Crystal	Symmetry	Case	Functional	Remark	Result
ring-C6 adsorbed on Si-terminated CoSi2(111)	-	ring-C6: a ring of bare carbon atoms	RPBE//rev-vdW-DF2	the same calculation in rev-vdW-DF2 missed its lab check	ΔEf [CH₄(g)/H₂(g) reference] 14.88 eV
bare rutile TiO2(110)	-	reaction Ti* + CH3OH(g) → Ti(OCH3)* + H* (on O) at a top Ti atom (originally bonded to 5 O), 1.15 nm² cell	rev-vdW-DF2//r2SCAN+rVV10	not checked against measurements; sensitive to the slab's thickness	ΔE_rxn for the ligand-uptake step -1.34 eV
H-passivated Si(111) surface with one H bonded to each top-layer Si	-	band of the antisymmetric C-H stretch of CH3 bonded to N (6 modes per cell) at the reacting site after the step Si-H* + Hf(NEtMe)4 → Si-Hf(NEtMe)3* + HNEtMe, cell area 1.2 nm²	r2SCAN+rVV10	the product may have lower forms	lowest harmonic frequency in the band 2998 cm^-1; max. harmonic freq. in the band 3020 cm^-1; harmonic wavenumber for polarization perpendicular to the surface 3002 cm^-1; ν̃_harm for in-plane polarised light 3015 cm^-1
the gas-phase dissociation ZrI2 → ZrI + I	-	-	B2GP-PLYP-D3(BJ)//ωB97X-D3(BJ)	not checked against measurements; a ground state's spin is unsure	bond dissociation energy at 0 K 4.05 eV
amorphous indium zinc oxide with an atomic In:Zn ratio of 1:2	-	Zn atom (neighbours O at 1.93, 1.93 and 1.94 Å; H at 1.78 Å; nearest metal Zn at 3.07 Å; 1.78 Å from the defect) at interstitial H (charge 0; as H on metal; nearest metals Zn at 1.8 Å, Zn at 1.8 Å, In at 3.0 Å, In at 3.1 Å and Zn at 3.2 Å)	LAK on r2SCAN geometries	a learned potential made the glass; the structure isn't a minimum in HSE06; the isotropic part lacks core polarization; this form is never the stable one in HSE06	isotropic part of the ⁶⁷Zn hyperfine interaction -32.8 MHz; ⁶⁷Zn hyperfine tensor eigenvalue closest to zero -15.4 MHz; ⁶⁷Zn hyperfine coupling Ayy (intermediate-magnitude principal value) -39.2 MHz; ⁶⁷Zn HFC tensor principal value of greatest magnitude -43.8 MHz
clean GaAs(111)B(2×2) slab	-	neutral Si atom on Ga's site, 1.66 nm² surface cell	r2SCAN+rVV10	this method missed its lab check	E(layer 4) − E(layer 6) -0.01 eV
hydrogen interstitial defect in amorphous In-Ga-Zn oxide of metal composition In:Ga:Zn = 1:1:4	-	0 charge state, H–Zn bond lengths 1.72 Å and 1.76 Å, shortest H···O distance 2.41 Å	r2SCAN	a learned potential made the glass	net charge on H by Bader partitioning -0.22 e
elementary step H₂* + I* → HI* + H* on Al₃Ta(110) with Al termination	-	-	r2SCAN+rVV10//rev-vdW-DF2	the same calculation in rev-vdW-DF2 missed its lab check	activation barrier with respect to the separately adsorbed reactants 1.63 eV
gas-phase dissociation ZrH(NHMe)3⁻ → ZrH(NHMe)2⁻ + NHMe	-	-	ωB97M-V//ωB97X-D3(BJ)	not checked against measurements; the ion is at best metastable	dissociation energy at 0 K 3.63 eV
amorphous indium zinc oxide with an atomic In:Zn ratio of 5:1	-	O atom (bonded to 2 In and 1 Zn at 2.04 to 2.08 Å), sample 2, generated by quenching, no defect introduced	HSE06 on r2SCAN geometries	such values missed their lab check; a learned potential made the glass	nuclear quadrupole coupling constant C_Q of ¹⁷O 2.87 MHz
the reaction SiBr2* → SiBr* + Br* on Si-terminated C54-TiSi2(111) precovered with 17.6 Si per nm²	-	1.36 nm² cell	harmonic transition-state theory on r2SCAN+rVV10//rev-vdW-DF2	the same calculation in rev-vdW-DF2 missed its lab check on clean surfaces' barriers; the layer has a lower arrangement that the search missed; the barrier may be far too high, as the path may not begin at the reactant's lowest pose; the surface itself rearranges; the layer rearranges into a lower form than its reference; the search may have missed a lower arrangement of the layer	log10 of the reactive uptake coefficient per gas-surface collision at T = 300 °C 0.0
the gas-phase dissociative ionization e⁻ + ZnBrI → ZnBr + I⁺ + 2 e⁻	-	-	CCSD(T)//ωB97X-D3(BJ)	not checked against measurements	thermochemical onset at 0 K 13.52 eV
bare monoclinic HfO2(-111)	-	C atom (bonded to H, 2 C and Hf; one of 5 alike) of intact adsorbed HfCp(NMe2)3, coverage 0.76 per nm²	r2SCAN on r2SCAN+rVV10 geometries	-	ground-state partial charge on C from Bader analysis -0.20 e; Bader charge of C with the core hole (hole charge included) -1.28 e; adsorbate Bader electron gain in the core-hole state (overstates charge transfer) 0.18; initial-state C 1s CLS range over like atoms (max − min) 0.10 eV
amorphous Si₂N₂O (1.7 NH₂/nm², 3.4 OH/nm², 3.4 NH/nm²)	-	reaction O-H* + Hf(NEtMe)4 → O-Hf(NEtMe)3* + HNEtMe (Hf(NEtMe)4 = tetrakis(ethylmethylamido)hafnium), 1.18 nm² periodic slab, gas held at 10 Pa	transition-state theory on ωB97M-V//r2SCAN+rVV10	r2SCAN+rVV10 missed its lab check on sticking probabilities; an upper limit; crowded by its periodic images; its edge-sharing tetrahedra may be unusually reactive; no saddle was found; one patch of a glass that a learned potential made; the slab has a lower form	log10 of the net rate per site in s⁻¹ at 150 °C, ignoring competing reactions 4.1; log10 of the net rate per site in s⁻¹ at 250 °C, ignoring competing reactions 4.1; log10 of the net rate per site in s⁻¹ at 350 °C, ignoring competing reactions 4.0; log10 of the net rate per site in s⁻¹ at 450 °C, ignoring competing reactions 4.0
MoF6	Pnma	-	r2SCAN+rVV10//rev-vdW-DF2	not checked against measurements; has imaginary modes	Gf at 200 °C vs. solid Mo and F₂ gas at 1 bar (harmonic) -2.386 eV per atom; Gf at 300 °C vs. solid Mo and F₂ gas at 1 bar (harmonic) -2.325 eV per atom; Gf at 400 °C vs. solid Mo and F₂ gas at 1 bar (harmonic) -2.264 eV per atom
amorphous SiO₂ with 4.1 OH/nm²	-	1,3-diisopropylimidazol-2-ylidene adsorbed, 1.45 nm² supercell	r2SCAN+rVV10	not checked against measurements; one patch of a glass that a learned potential made; the slab has a lower form	molecular adsorption energy (negative if bound) -1.64 eV
low-density non-crystalline InGaZnO₄ (mass density 4.75 g/cm³)	-	O vacancy holding one H (charge 0; as H on metal; the missing O was bonded to 2 In and 1 Ga; nearest metals Ga at 1.6 Å, In at 2.3 Å, In at 3.2 Å, Ga at 3.3 Å and In at 3.6 Å)	HSE06	not checked against measurements; a learned potential made the glass	excess energy over the mean of the next higher and next lower charge states (positive means never the ground state) 0.42 eV
a-InGaZnO (In:Ga:Zn = 1:3:2)	-	Zn atom (with a share of the trapped electrons; neighbours O at 1.94 and 1.98 Å; nearest metal Ga at 2.43 Å; 1.22 Å from the defect) at an O vacancy holding one H (charge -1; as H on metal; the missing O was bonded to 2 Ga and 1 Zn; nearest metals Zn at 1.2 Å, Ga at 1.8 Å, Ga at 2.2 Å, Zn at 3.1 Å and Zn at 3.6 Å)	r2SCAN	a learned potential made the glass; metals trap two of the electrons, and in HSE06 such forms are almost never as stable as charge +1; includes a lasting rearrangement of the glass	change in atomic-sphere s occupancy Δns (same atom, with the defect minus without) 0.12
yttrium-doped wurtzite GaN (8.33% of cation sites)	-	(0001) film, εxx = εyy = 0%, single SQS cell (Ga₄₄Y₄N₄₈)	LDA	not checked against measurements	thickness coupling coefficient kt² 3.8 %
β-Si3N4	P63/m	interstitial Ta, charge -2, spin 1/2, about C1 symmetry, nucleus: Si with 4 N at 1.73 to 1.76 Å, 3.51 Å from the atom with the most spin	r2SCAN on HSE06 geometries	a lower, rearranged state exists	spin density integrated over the atom's Voronoi cell 0.005 electrons
the aqueous half-reaction [V(OH)(H2O)5]²⁺ + H⁺ + e⁻ ⇌ [V(H2O)6]²⁺	-	-	r2SCAN-D4/SMD//B3LYP-D4 with no outer waters	the same calculation in ωB97M-V/SMD missed its lab check; the method's mean absolute error on like measurements is 0.26 V	standard potential E° vs. SHE -0.08 V
elementary step SiCH₃* → CH₃* + Si* on C-covered Mo(110) with 12.5 preadsorbed C atoms per nm²	-	surface cell area 1.12 nm²	rev-vdW-DF2	this method missed its lab check on clean surfaces' barriers; the surface itself rearranges; the layer rearranges into a lower form than its reference; the layer has a lower arrangement that the search missed; the barrier may be too high, as the path starts above the reactants' lowest state; counts from the reactant's rearranged layer; the top may be too high, as its layer is in a higher form than the reactant's; may include a further rebuilding of the surface; the barrier may be too low, as DFT didn't follow the whole path	activation energy (Ea) relative to the adsorbed reactant state 1.63 eV
FeAl	Pm-3m	slip by 1/2[1-11] on (110)	r2SCAN	-	magnitude of the slip displacement vector 2.463 angstrom
Zn_BV_N centre in freestanding single-layer hexagonal BN	-	-	dielectric-dependent range-separated hybrid r2SCAN	-	lowest-energy charge state for a mid-gap Fermi level 0.00 e; upper limit of the stable charge-state range 1 e; lowest thermodynamically stable charge state -1 e